SiC (P63mc), P on C's site at the C core of the Frank partial of vacancy type, 4H polytype, Burgers vector 1/4[0001], line along ⟨11-20⟩, fault plane (0001), lowest core structure found, one defect per 12.3 Å of line
functional: DFT (r2SCAN)
P nearest-neighbour distance at the dislocation core (q = +1): 1.81 Å
Loewdin partial charge of the phosphorus atom at the dislocation core, for overall defect charge +1: 0.62 e
core-centre distance of the minimum-energy site, charge +1: 0.3 Å
excess Voronoi volume of its most stable site in the clean dislocation core, for charge state +1: -14.0 %